When Li2MnH5 [Cmcm] (no spin) is calculated with DFT-PBE, the volume per atom is 6.6 Å³ per atom.